Simulation summary

HSE06 hybrid DFT run on CsTlO2 (C2/m, No. 12) finished: bulk modulus = 83 GPa
r2SCAN meta-GGA run on SrSi2 (P-3m1) finished: bulk modulus = 62 GPa; vs measured: SrSi2 (SrSi2 type, P4332): bulk modulus = 50.3 GPa
DFT (PBEsol) run on Ra2TlTaO6 (Fm-3m, No. 225) finished: bulk modulus = 138 GPa
DFT (PBEsol) run on VAu5 (P2/m, No. 10) finished: bulk modulus = 166 GPa